Pd₆AuCu intermetallic (space group P4/mmm) / PBEsol / elastic stiffness c44 84.53 GPa / ν_VRH 0.365 / longitudinal sound velocity vl (polycrystalline) 4.616 km s⁻¹ / S-wave velocity of the polycrystalline material 2.131 km s⁻¹ / Debye characteristic temperature from elastic data 293.3 K
Zr₂PtS₂Se₄ (space group P3m1) / rVV10 / elastic stiffness c44 12.19 GPa / ν_VRH 0.248
BaMg₂Au₃ intermetallic (space group P4/mmm) / PET-OMat-S (machine-learned potential) / elastic stiffness c44 21.20 GPa / ν_VRH 0.332 / longitudinal sound velocity vl (polycrystalline) 2.884 km s⁻¹ / S-wave velocity of the polycrystalline material 1.447 km s⁻¹ / Debye characteristic temperature from elastic data 171.6 K
cesium copper fluoride (CsCuF₆) (space group R-3) / PBEsol / elastic stiffness c44 2.83 GPa / ν_VRH 0.329 / longitudinal sound velocity vl (polycrystalline) 2.200 km s⁻¹ / S-wave velocity of the polycrystalline material 1.110 km s⁻¹ / Debye characteristic temperature from elastic data 145.3 K
zirconium zinc silicide (Zr₃Zn₄Si₂) (space group P-62m) / PET-OMAD-S (machine-learned potential) / elastic stiffness c44 100.7 GPa / ν_VRH 0.326 / longitudinal sound velocity vl (polycrystalline) 5.187 km s⁻¹ / S-wave velocity of the polycrystalline material 2.634 km s⁻¹ / Debye characteristic temperature from elastic data 348.0 K
Y₂Hg₂In intermetallic (space group P4/mbm) / PET-OMAD-S (machine-learned potential) / elastic stiffness c44 48.31 GPa / ν_VRH 0.315 / longitudinal sound velocity vl (polycrystalline) 3.351 km s⁻¹ / S-wave velocity of the polycrystalline material 1.740 km s⁻¹ / Debye characteristic temperature from elastic data 199.3 K
ScInGaTiO₆ (space group R3) / PET-OMat-S (machine-learned potential) / elastic stiffness c44 68.78 GPa / ν_VRH 0.317 / longitudinal sound velocity vl (polycrystalline) 6.847 km s⁻¹ / S-wave velocity of the polycrystalline material 3.546 km s⁻¹ / Debye characteristic temperature from elastic data 521.3 K
Sc5Co4Ga (space group P4/mmm) / SevenNet-l3i5 (machine-learned potential) / elastic stiffness c44 22.25 GPa / ν_VRH 0.384 / longitudinal sound velocity vl (polycrystalline) 5.030 km s⁻¹ / S-wave velocity of the polycrystalline material 2.180 km s⁻¹ / Debye characteristic temperature from elastic data 290.4 K
hafnium tantalum vanadium carbide (HfTa₂VC₃) (space group R3m) / MACE-MPA-0 (machine-learned potential) / elastic stiffness c44 61.69 GPa / ν_VRH 0.319 / longitudinal sound velocity vl (polycrystalline) 5.663 km s⁻¹ / S-wave velocity of the polycrystalline material 2.922 km s⁻¹ / Debye characteristic temperature from elastic data 424.4 K
CoPtCuAl5 (space group P4mm) / PET-OMat-S (machine-learned potential) / elastic stiffness c44 29.70 GPa / ν_VRH 0.377 / longitudinal sound velocity vl (polycrystalline) 4.920 km s⁻¹ / S-wave velocity of the polycrystalline material 2.188 km s⁻¹ / Debye characteristic temperature from elastic data 304.6 K
LaYAgAl intermetallic (space group P4mm) / PET-OMat-S (machine-learned potential) / elastic stiffness c44 32.82 GPa / ν_VRH 0.321 / longitudinal sound velocity vl (polycrystalline) 3.754 km s⁻¹ / S-wave velocity of the polycrystalline material 1.926 km s⁻¹ / Debye characteristic temperature from elastic data 217.5 K
scandium carbide (Sc₂C) (space group P-3m1) / PBEsol / elastic stiffness c44 -3.91 GPa
AgZn₅ intermetallic (space group P-62m) / PBEsol / elastic stiffness c44 58.62 GPa / ν_VRH 0.284 / longitudinal sound velocity vl (polycrystalline) 4.523 km s⁻¹ / S-wave velocity of the polycrystalline material 2.483 km s⁻¹ / Debye characteristic temperature from elastic data 339.8 K
AuZn₂Sn intermetallic (space group P4/mmm) / PBEsol / elastic stiffness c44 -4.20 GPa
Rh₂CuAl₄ intermetallic (space group R-3m) / MACE-MPA-0 (machine-learned potential) / elastic stiffness c44 32.50 GPa / ν_VRH 0.346 / longitudinal sound velocity vl (polycrystalline) 5.893 km s⁻¹ / S-wave velocity of the polycrystalline material 2.857 km s⁻¹ / Debye characteristic temperature from elastic data 390.2 K
KSbTe₂ (space group R3m), in the RbSbTe₂ lattice / PET-OMat-S (machine-learned potential) / elastic stiffness c44 9.03 GPa / ν_VRH 0.271 / longitudinal sound velocity vl (polycrystalline) 2.774 km s⁻¹ / S-wave velocity of the polycrystalline material 1.554 km s⁻¹ / Debye characteristic temperature from elastic data 152.4 K
Ta₂Pd intermetallic (space group I4/mcm) / EAM (force field) / elastic stiffness c44 67.93 GPa / ν_VRH 0.377 / longitudinal sound velocity vl (polycrystalline) 4.593 km s⁻¹ / S-wave velocity of the polycrystalline material 2.044 km s⁻¹ / Debye characteristic temperature from elastic data 262.1 K
PtNi3 (space group I4/mmm) / EAM (force field) / elastic stiffness c44 103.8 GPa / ν_VRH 0.350 / longitudinal sound velocity vl (polycrystalline) 4.739 km s⁻¹ / S-wave velocity of the polycrystalline material 2.276 km s⁻¹ / Debye characteristic temperature from elastic data 338.0 K
CoIr2Zn (space group P4mm) / LDA (remark: doubtful) / elastic stiffness c44 156.2 GPa / ν_VRH 0.286 / longitudinal sound velocity vl (polycrystalline) 5.174 km s⁻¹ / S-wave velocity of the polycrystalline material 2.834 km s⁻¹ / Debye characteristic temperature from elastic data 404.7 K
Mg₃HgN₂O (space group P4/mmm) / r2SCAN / elastic stiffness c44 47.61 GPa / ν_VRH 0.274 / longitudinal sound velocity vl (polycrystalline) 5.830 km s⁻¹ / S-wave velocity of the polycrystalline material 3.253 km s⁻¹ / Debye characteristic temperature from elastic data 473.1 K
Sr₂NiO₃F (space group P4/nmm) / PET-OMat-S (machine-learned potential) / elastic stiffness c44 41.63 GPa / ν_VRH 0.285 / longitudinal sound velocity vl (polycrystalline) 5.453 km s⁻¹ / S-wave velocity of the polycrystalline material 2.988 km s⁻¹ / Debye characteristic temperature from elastic data 411.8 K
HfPdHg₂ intermetallic (space group P4/mmm) / PET-OMat-S (machine-learned potential) / elastic stiffness c44 35.96 GPa / ν_VRH 0.403
Sc₃Sb₂Bi (space group P6₃/mmc) / MACE-MPA-0 (machine-learned potential) / elastic stiffness c44 53.05 GPa / ν_VRH 0.256 / longitudinal sound velocity vl (polycrystalline) 4.273 km s⁻¹ / S-wave velocity of the polycrystalline material 2.446 km s⁻¹ / Debye characteristic temperature from elastic data 272.3 K
ordered Cd₀.₇₅Hg₀.₂₅Se (space group R3m) / Stillinger-Weber (force field) / elastic stiffness c44 25.16 GPa / ν_VRH 0.278 / longitudinal sound velocity vl (polycrystalline) 3.757 km s⁻¹ / S-wave velocity of the polycrystalline material 2.084 km s⁻¹ / Debye characteristic temperature from elastic data 228.2 K
In₂GaPBi₂ (space group I-4m2), in the In₂GaPSb₂ lattice / LDA / elastic stiffness c44 29.86 GPa / ν_VRH 0.343 / longitudinal sound velocity vl (polycrystalline) 3.632 km s⁻¹ / S-wave velocity of the polycrystalline material 1.777 km s⁻¹ / Debye characteristic temperature from elastic data 194.2 K
Ag₂CuGeSe₄ (space group I-4) / SevenNet-l3i5 (machine-learned potential) / elastic stiffness c44 15.40 GPa / ν_VRH 0.397 / longitudinal sound velocity vl (polycrystalline) 3.430 km s⁻¹ / S-wave velocity of the polycrystalline material 1.416 km s⁻¹ / Debye characteristic temperature from elastic data 163.2 K
CaMgPH (space group P6₃mc) / MACE-MPA-0 (machine-learned potential) / elastic stiffness c44 41.19 GPa / ν_VRH 0.238 / longitudinal sound velocity vl (polycrystalline) 6.841 km s⁻¹ / S-wave velocity of the polycrystalline material 4.009 km s⁻¹ / Debye characteristic temperature from elastic data 500.0 K
ytterbium mercury phosphide (YbHg₂P₂) (space group P-3m1) / r2SCAN / elastic stiffness c44 17.05 GPa / ν_VRH 0.322 / longitudinal sound velocity vl (polycrystalline) 3.199 km s⁻¹ / S-wave velocity of the polycrystalline material 1.641 km s⁻¹ / Debye characteristic temperature from elastic data 194.6 K
B2 ScAg (space group Pm-3m) / PBEsol / elastic stiffness c44 48.32 GPa / ν_VRH 0.350 / longitudinal sound velocity vl (polycrystalline) 4.506 km s⁻¹ / S-wave velocity of the polycrystalline material 2.164 km s⁻¹ / Debye characteristic temperature from elastic data 269.8 K
MoB-type WB / PET-OMat-S (machine-learned potential) / elastic stiffness c44 181.5 GPa / ν_VRH 0.280 / longitudinal sound velocity vl (polycrystalline) 6.063 km s⁻¹ / S-wave velocity of the polycrystalline material 3.349 km s⁻¹ / Debye characteristic temperature from elastic data 507.3 K; vs lab value: Debye temperature = 391 K (calorimetric, low-temperature specific heat)
Sr2ScIn3O8 (space group R-3m) / MACE-MPA-0 (machine-learned potential) / elastic stiffness c44 28.54 GPa / ν_VRH 0.369 / longitudinal sound velocity vl (polycrystalline) 5.493 km s⁻¹ / S-wave velocity of the polycrystalline material 2.503 km s⁻¹ / Debye characteristic temperature from elastic data 337.2 K
L12 UIn₃ / HSE06 (remark: not the ground state) / elastic stiffness c44 45.26 GPa / maximum local spin moment 2.654 μB / ν_VRH 0.238 / longitudinal sound velocity vl (polycrystalline) 3.582 km s⁻¹ / S-wave velocity of the polycrystalline material 2.100 km s⁻¹ / Debye characteristic temperature from elastic data 236.5 K; vs lab value: ordered moment = 1 μB (AuCu3 type, for U, neutron diffraction or Mössbauer), Debye temperature = 174 K (AuCu3 type, powder, 0 K, calorimetric, approximate, not corrected for antiferromagnetic contribution, low-temperature specific heat)